When a-Si0.76Y0.24O1.663N0.145 is calculated with r2SCAN with HSE06's shift (remark: a learned potential made the glass), the theoretical band gap energy by the Tauc method is 5.98 eV and the index of refraction at 633 nm is 1.661.
We ran r2SCAN on Fe55Co32Y13 metallic glass (remark: a learned potential made the glass) and found that its mass per unit volume is 7.234 g cm⁻³, its mean coordination number ⟨r⟩ is 12.3, its mean bond length is 2.681 angstrom and its formation energy per atom (E_form) is 0.0511 eV atom⁻¹.
We ran r2SCAN on amorphous 33.3Ta2O5·49.3TiO2·17.3PbO (remark: a learned potential made the glass) and found that its static relative permittivity εr is 22.4.
When a-Ge12Si20S68 is calculated with r2SCAN+D3 (remark: a learned potential made the glass), the theoretical band gap excluding tail states is 2.57 eV.
When amorphous 95.3SiO2·4.7Al2O3 is calculated with HSE06 (remark: a learned potential made the glass), the theoretical bandgap with tail states is 6.32 eV.
We ran r2SCAN on amorphous Zn51W20Si19Sn10 oxide (remark: a learned potential made the glass) and found that its static relative permittivity εr is 10.7.
We ran r2SCAN on W50Ir40Au10 metallic glass (remark: a learned potential made the glass) and found that its mass per unit volume is 19.63 g cm⁻³, its mean coordination number ⟨r⟩ is 12.0, its mean bond length is 2.807 angstrom and its formation energy per atom (E_form) is 0.141 eV atom⁻¹.
We ran r2SCAN with HSE06's shift on amorphous 7.8Ta2O5·12.3TiO2·3.9Nb2O5·76TeO2 (remark: a learned potential made the glass) and found that its theoretical band gap energy by the Tauc method is 3.63 eV.
We ran r2SCAN with HSE06's shift on a-B42C34N24 (ρ = 2.970 g/cm³) (remark: a learned potential made the glass; this method failed a lab check: refractive index) and found that its index of refraction at 633 nm is 2.830.
We ran r2SCAN+rVV10 on amorphous P15Te50S35 (remark: a learned potential made the glass) and found that its mass per unit volume is 4.248 g cm⁻³, its Young's modulus E is 16.8 GPa, its mean coordination number ⟨r⟩ is 2.26, its mean bond length is 2.477 angstrom and its formation energy per atom (E_form) is 0.0158 eV atom⁻¹.
We ran r2SCAN with HSE06's shift on amorphous 33.3La2O3·33.3BaO·33.3ZrO2 (remark: a learned potential made the glass) and found that its theoretical band gap energy by the Tauc method is 4.98 eV and its index of refraction at 633 nm is 2.033.
When amorphous 57.4ZnO·28.7GeO2·11.3SnO2·2.6Al2O3 is calculated with r2SCAN (remark: a learned potential made the glass), the static relative permittivity εr is 12.5.
When amorphous 39.9Al2O3·60.1SiO2 is calculated with r2SCAN (remark: a learned potential made the glass), the formation energy per atom (ΔEf) is -3.00 eV atom⁻¹.
When a-Si0.55B0.45O1.291N0.323 is calculated with r2SCAN with HSE06's shift (remark: a learned potential made the glass), the theoretical band gap energy by the Tauc method is 6.17 eV and the index of refraction at 633 nm is 1.534.
When amorphous 58ZnO·30SiO2·12WO3 is calculated with r2SCAN+rVV10 (remark: a learned potential made the glass), the mass per unit volume is 4.637 g cm⁻³, the Young's modulus E is 73.5 GPa, the average number of nearest neighbors per cation is 4.30, the mean bond length is 1.864 angstrom and the formation energy per atom (E_form) is -2.20 eV atom⁻¹.
We ran r2SCAN with HSE06's shift on a-Ge24As26Sb20Te30 (remark: a learned potential made the glass) and found that its index of refraction at 1550 nm is 4.959.
We ran r2SCAN+rVV10 on a-Ge14Sb20Te16Se50 (remark: a learned potential made the glass) and found that its mass per unit volume is 4.903 g cm⁻³, its Young's modulus E is 16.1 GPa, its mean coordination number ⟨r⟩ is 2.52, its mean bond length is 2.563 angstrom and its formation energy per atom (E_form) is -0.145 eV atom⁻¹.
When a-Ge50Si11S39 is calculated with r2SCAN with HSE06's shift (remark: a learned potential made the glass; this method failed a lab check: Tauc gap, between like materials), the theoretical band gap energy by the Tauc method is 0.897 eV.
When amorphous La50Al31Hf19 oxide is calculated with r2SCAN (remark: a learned potential made the glass), the static relative permittivity εr is 18.8.
We ran r2SCAN with HSE06's shift on a-Si49C33N18 (ρ = 2.359 g/cm³) (remark: a learned potential made the glass; this method failed a lab check: refractive index) and found that its index of refraction at 633 nm is 2.574.
We ran r2SCAN on a-Si0.53Al0.47O1.586N0.119 (remark: a learned potential made the glass) and found that its static relative permittivity εr is 5.97.
We ran r2SCAN+rVV10 on amorphous Zn74Si14In12 oxide (remark: a learned potential made the glass) and found that its mass per unit volume is 5.234 g cm⁻³, its Young's modulus E is 96.5 GPa, its average number of nearest neighbors per cation is 4.31, its mean bond length is 1.964 angstrom and its formation energy per atom (E_form) is -1.85 eV atom⁻¹.
When amorphous Ge26Se45Te29 is calculated with r2SCAN+rVV10 (remark: a learned potential made the glass), the mass per unit volume is 4.685 g cm⁻³, the Young's modulus E is 16.1 GPa, the mean coordination number ⟨r⟩ is 2.55, the mean bond length is 2.488 angstrom and the formation energy per atom (E_form) is -0.0953 eV atom⁻¹.
When a-In9Ge36As6Se49 is calculated with r2SCAN (remark: a learned potential made the glass), the static relative permittivity εr is 19.1.
When a-Si0.57Y0.3Al0.13O0.63N0.77 is calculated with r2SCAN with HSE06's shift (remark: a learned potential made the glass), the theoretical band gap energy by the Tauc method is 4.39 eV and the index of refraction at 633 nm is 1.978.
When amorphous As20Ge17Se63 is calculated with r2SCAN (remark: a learned potential made the glass), the static relative permittivity εr is 9.35.
We ran r2SCAN+rVV10 on amorphous 29.9Al2O3·37.7SiO2·32.5CaO (remark: a learned potential made the glass) and found that its mass per unit volume is 2.848 g cm⁻³, its Young's modulus E is 94.9 GPa, its average number of nearest neighbors per cation is 4.70, its mean bond length is 1.952 angstrom and its formation energy per atom (E_form) is -3.22 eV atom⁻¹.
When amorphous P15Se72Te13 is calculated with r2SCAN+rVV10 (remark: a learned potential made the glass), the mass per unit volume is 4.238 g cm⁻³, the Young's modulus E is 14.1 GPa, the mean coordination number ⟨r⟩ is 2.19, the mean bond length is 2.388 angstrom and the formation energy per atom (E_form) is 0.0699 eV atom⁻¹.
We ran r2SCAN on Ta52Hf30Pt18 metallic glass (remark: a learned potential made the glass) and found that its mass per unit volume is 15.94 g cm⁻³, its mean coordination number ⟨r⟩ is 12.5, its mean bond length is 3.005 angstrom and its formation energy per atom (E_form) is -0.215 eV atom⁻¹.
We ran r2SCAN+rVV10 on a-La0.78Hf0.14Zr0.08O1.171N0.293 (remark: a learned potential made the glass) and found that its mass per unit volume is 6.490 g cm⁻³, its Young's modulus E is 87.2 GPa, its average number of nearest neighbors per cation is 6.00, its mean bond length is 2.398 angstrom and its formation energy per atom (E_form) is -3.23 eV atom⁻¹.
When a-As41Se23S36 is calculated with r2SCAN (remark: a learned potential made the glass), the static relative permittivity εr is 9.83.
When a-Ge50As20Te30 is calculated with r2SCAN with HSE06's shift (remark: a learned potential made the glass; this method failed a lab check: Tauc gap, between like materials), the theoretical band gap energy by the Tauc method is 0.341 eV.